Computed values

Q: What does DFT-LDA give for monoclinic HfO2, space group P21/c, with La on 3.12% and V on 3.12% of cation sites (σ = 0, single SQS configuration, Hf30LaVO64) (remark: not checked against measurements)?
A: The ΔE vs. Pca2_1 is -39.1 meV per formula unit.